Computed values

Task: estimate the r²SCAN+rVV10 result for a surface O atom (bonded to 3 Hf, and to Hf of the adsorbate; 0.5 Å below the adsorbate-free surface's top heavy atom; one of 2 alike) beside the adsorbed product of the step Hf(NMe2)4 → Hf(NMe2)3* + NMe2* on bare monoclinic-phase HfO2 (-111) substrate (coverage = 0.76/nm2) (remark: the product may have lower forms).
Answer: d_min(O–Hf) 2.22 angstrom, O-Hf bond length (max) 2.36 angstrom and O(surface)-Hf(adsorbate) bond distance 2.28 angstrom